| compound | symmetry | case | theory | remark | result |
|---|---|---|---|---|---|
| oxygen vacancy near the interface between a HfO₂/SiO₂ stack and Si₀.₇₅Ge₀.₂₅(001) strained to the silicon lattice | - | 0.9 Å into the amorphous SiO2 from interface 1, the upper (001) face of Si0.75Ge0.25 against SiO2, at a site bonded to 2 Si | HISS | one site in one model; shallow levels aren't counted | stable charge across the gap of Si0.75Ge0.25 0.00 e |
| cubic GaP | - | hydrogen-hydrogen pair (Hᵢ–Hᵢ), charge 0, atom: P with 4 Ga at 2.35 to 2.39 Å, 2.8 Å from the defect | PBEsol ΔSCF on r²SCAN geometries | such values missed their lab check, which had only other elements; one k-point can split like atoms by about 0.3 eV | core-level P 2p binding-energy shift (relative to the perfect crystal) -0.04 eV |
| bare RuO₂(110) surface | - | ordered monolayer of the carboxylic acid C13H26O2 (R-COOH → RCOO* + H*, R = dodecyl, H* on a surface anion) | optB88-vdW on rev-vdW-DF2 geometries | this kind of calculation missed its lab check; r2SCAN+rVV10's magnetism here may be an artefact; at one density or more, not every molecule is bonded to the surface; at one density or more, protons moved, so the layer isn't quite the equation's product; at one density or more, without spin, though the layer may be magnetic | packing density with the lowest energy per molecule (out of 2.55, 3.4 and 5.1) 2.55 molecules/nm² |
| (01-12) GaF₃ at the fivefold site | - | reaction Ga* + F* + HBr(g) → GaBr* + HF(g) at a top Ga atom (originally bonded to 5 F), 2.01 nm² cell | r²SCAN+rVV10 | not checked against measurements; a state may be metastable | reaction energy of the ligand's uptake -0.24 eV |
| otherwise H-passivated Ge(001)-2×1 surface | - | reaction PHC(CH3)3* → PH2* + CH2C(CH3)2(g) (β-hydride elimination; the group's β H atom goes to the P atom that bore the alkyl) at the two atoms of one dimer (Ge-PHC(CH3)3 and Ge-H), 2.56 nm² cell | r²SCAN+rVV10 | - | length of the new H-P bond in the product 1.42 Å |
| aqueous-phase reaction between SiF₃(SbH₂) and H₂O₂ forming SiF₃(OSbH₂) and H₂O | - | undissociated molecules at 1 mol/L in pure water, no explicit solvent | PBE0-D3(BJ)/SMD//B3LYP-D4 | checked against only a few measurements | Gibbs energy of reaction at 25 °C -412.7 kJ/mol |
| AlTa₂C | P6₃/mmc, No. 194 | substitutional zinc on the carbon site | optB86b-vdW on r²SCAN geometries | not checked against measurements | solution energy (against bulk Zn and diamond) 5.36 eV |
| Si3N4 on the polar faces of Al0.25Ga0.75N | - | Si atom (bonded to 3 N at 1.71 to 1.77 Å and 1 Se at 2.29 Å; bonded to the added Se; 2.1 Å into the amorphous Si3N4 from the interface at the metal face (0001) of Al0.25Ga0.75N) at an N dangling bond (backed by two Si and one Al) with Se in place of the N (charge +1; spin moment 1 μB; 1.4 Å into the amorphous Si3N4 from the interface at the metal face (0001) of Al0.25Ga0.75N) in a stack | r²SCAN ΔSCF on HSE06 geometries | atoms' shifts narrowly missed their lab check; one small model of the interface; the mean of any spin-split line; its carriers may lie in a trap of the stack's own; the frozen core made Si's shifts 12% too large in test molecules | core-level Si 2p binding-energy shift (relative to the mean line inside the amorphous Si3N4 without the defect) 0.08 eV |